formula; space group; case; method; remark; magnetization M [μB per atom]; expt.
FeGa; Pm-3m; -; DFT (LDA); -; 0.32; -
Co3Pt7; C2/m; -; r²SCAN-L; -; 0.80; -
PuRhAl; P-62m; -; optB88-vdW; not the ground state; 1.67; -
BaPbUCoO6; I-4m2; -; hybrid DFT (HSE06); doubtful: the run may have ended in a false, metastable or unconverged electronic or spin state; 0.10; -
Co2Ag3Al3; P4/mmm; at 5 GPa; DFT (PBEsol); -; 0.10; -
WCo2Rh; I4/mmm; at 5 GPa; vdW-DF2; -; 0.00; -
MnNiF6; R-3; -; DFT (r2SCAN); -; 0.62; saturation moment per atom 0.569 μB (LiSbF6 type, 4.2 K, magnetization vs 1/H)
CaCu3O4; Cmmm; -1.5% [010] uniaxial strain; WC; -; 0.00; -